Computed values

Compound  Symmetry  Case  Method  Result
Hf2 N2 O1  P2_1/m, monoclinic  (010) surface, 6.8 Å film  DFT-PBEsol  surface energy γ 1.70 J/m2
barium polonide (BaPo)  Fm-3m, cubic  -  DFT-HSE06  mean atomic volume 46.3 Å^3/atom